- hcp Ga [P63/mmc]: GGA-PBEsol mass per unit volume 6.471 g/cc, average nearest-neighbor distance 2.875 Å, cell parameter a 2.875 Å, c 5.000 Å, ⟨d⟩ from the Ga site to its 12 NNs 2.938 Å; vs experiment: Ga (Cmce): density = 5905 kg/m³ (298 K)
- Mg6AgGa2 [P-62m]: GGA-PBEsol bulk modulus K 51 GPa
- CaO2 [Cmcm]: r²SCAN cell parameter a 4.479 Å, cell length b 8.215 Å, c 4.558 Å, mass per unit volume 2.855 g/cc, average nearest-neighbor distance 1.789 Å; vs experiment: CaO2 (I4/mmm): density = 3.23 g/cm³
- Ba3Au2Zn2As4 [P-3m1]: r²SCAN cell parameter a 4.479 Å, c 16.66 Å, mass per unit volume 7.095 g/cc, average nearest-neighbor distance 2.784 Å, shortest As–neighbor distance in the first coordination shell 2.544 Å, largest As–ligand distance in the first coordination shell 2.672 Å
- Mg2Cd2Zn2Te5S [C2]: TASK hole conductivity effective mass (directional harmonic mean) 0.431 m₀
- InAsS3 [C2/m]: TASK electron band mass 0.61 m₀
- MgZrAuZn [F-43m]: GGA-PBEsol density of states within about 0.2 eV of the Fermi energy 0.414 states/eV per atom, mean carrier speed at the Fermi energy 5.623 10⁵ m/s, Voigt–Reuss–Hill shear modulus 43.69 GPa, polycrystalline Young's modulus (Hill) 116.0 GPa, elastic tensor component C11 142.9 GPa, elastic tensor component C12 96.81 GPa
- Ti6Ga2As [P-62m]: HSE density of states within about 0.2 eV of the Fermi energy 0.526 states/eV per atom
- PbZrO3 [P21/m], at 12 GPa: r²SCAN largest Zr–ligand distance in the first coordination shell 2.260 Å, (V − V0)/V0 -8.688 %
- AlB2N3 [P3m1], at 1.5 GPa: HSE computed min. direct gap 5.800 eV
- ordered CuAlSTe0.5Se0.5 [P1]: r²SCAN lowest ω_opt(Γ) (< 0 if imaginary) 70.94 cm⁻¹, mean clamped-ion dielectric constant 6.980, mean long-wavelength refractive index 2.642
- MgHg2Te3 [Imm2], at 4 GPa: r²SCAN mean atomic volume 32.1 Å^3/atom